- methylated amorphous SiO2 with 2.8 Si-CH3/nm² and 1.4 OH/nm² (model of SiOCH), reaction OH* + ethanedithiol → C2H5S2* + H2O (ethanedithiol = 1,2-ethanedithiol), 1.45 nm² cell, gas at 10 Pa: transition-state theory on HSE06-D3(BJ)//r2SCAN+rVV10 (remark: r2SCAN+rVV10 missed its lab check on sticking probabilities; a lower path may exist; one patch of a glass that a learned potential made; the slab may have a lower form; with estimated vibrations) log10 of the net rate per site in s⁻¹ at 150 °C, for this reaction in the absence of competing ones -11.3, log10 of the net rate per site in s⁻¹ at 250 °C, for this reaction in the absence of competing ones -9.2, log10 of the net rate per site in s⁻¹ at 350 °C, for this reaction in the absence of competing ones -7.8, log10 of the net rate per site in s⁻¹ at 450 °C, for this reaction in the absence of competing ones -6.7
- bare (0001) face of ruthenium, reaction [C4H10O3P]H* + Ru(EtCp)(dmpd) → [C4H10O3P]Ru(EtCp)* + Hdmpd (Ru(EtCp)(dmpd) = (2,4-dimethylpentadienyl)(ethylcyclopentadienyl)ruthenium) at a full inhibitor layer of butylphosphonic acid (bound by BuPO3H2 → PC4H10O3* + ½ H2; 5.7 per nm²), 1.57 nm² cell, gas at 10 Pa: transition-state theory on optB88-vdW//r2SCAN+rVV10 (remark: not checked against measurements; from a constrained structure, not a true saddle; the final products' energy is unknown; the reference layer relaxed to a lower form; with estimated vibrations) log10 of the net rate per site in s⁻¹ at 150 °C, for this reaction in the absence of competing ones -75.6, log10 of the net rate per site in s⁻¹ at 250 °C, for this reaction in the absence of competing ones -61.4, log10 of the net rate per site in s⁻¹ at 350 °C, for this reaction in the absence of competing ones -51.7